First-principles data

According to DFT-r2SCAN, the (101) surface of SrCa5Cd2O8 (space group Cmmm) has an IP of 4.05 eV.

According to DFT-r2SCAN, the (01-12) surface of Sc3TiTa4C8 (space group #166) (slab: large) has a ΔE_O* (r2SCAN) of -0.32 eV, an OH adsorption energy using the regularized-restored SCAN (r²SCAN) functional of -0.27 eV and an E_ads(O) − E_ads(OH) (r²SCAN) of -0.04 eV.

According to DFT-r2SCAN, Hf3Co8Ni4 (space group #225) has a magnetic moment of 0.78 μ_B/atom.

According to an optimally tuned hybrid (PBE-based, with a spin-orbit correction), Li3BaCaPN4 (space group #9) has a calculated lowest direct band gap minus fundamental band gap from the optimally tuned hybrid of 0.14 eV.